fully quasi-harmonic phonons in HSE06 (with r2SCAN's k-mesh correction) predicts that TiPt2O6 (P4_2/mnm) has a mean linear thermal expansion at 300 K in the full quasi-harmonic approximation by HSE06 of 3.1 10⁻⁶/K. DFT-HSE06 predicts that AlFeN2 (P-4m2) has a mean linear thermal expansion at 300 K in the full quasi-harmonic approximation by HSE06 of 3.1 10⁻⁶/K and a share of the positive part of the expansion at 300 K that modes with a negative Grüneisen parameter cancel, by HSE06 of 5 %. fully quasi-harmonic phonons in HSE06 (with r2SCAN's k-mesh correction) gives Mg2GeO4 (I-42d) a mean linear thermal expansion at 300 K in the full quasi-harmonic approximation by HSE06 of 2.0 10⁻⁶/K. fully quasi-harmonic phonons in HSE06 (with r2SCAN's k-mesh correction) gives Zn3Ag6Cu2Si2 (I-43m) a mean linear thermal expansion at 300 K in the full quasi-harmonic approximation by HSE06 of 25.9 10⁻⁶/K. fully quasi-harmonic phonons in HSE06 (with r2SCAN's k-mesh correction) predicts that Ga4SbSi3P3N12 (P-43n) has a mean linear thermal expansion at 300 K in the full quasi-harmonic approximation by HSE06 of 2.0 10⁻⁶/K. fully quasi-harmonic phonons in HSE06 (with r2SCAN's k-mesh correction) predicts that AlGe2P (Pmm2) has a mean linear thermal expansion at 300 K in the full quasi-harmonic approximation by HSE06 of 4.2 10⁻⁶/K. fully quasi-harmonic phonons in HSE06 (with r2SCAN's k-mesh correction) predicts that V6Mg4N12Te (I-43m) has a mean linear thermal expansion at 300 K in the full quasi-harmonic approximation by HSE06 of 3.3 10⁻⁶/K.